Computed values

1. sulfuric acid [C2/c]: r2SCAN+rVV10 lattice energy (E_latt) 112.5 kJ/mol
2. HgBrCl [Cmc21]: r2SCAN+D4 lattice energy (E_latt) 80.4 kJ/mol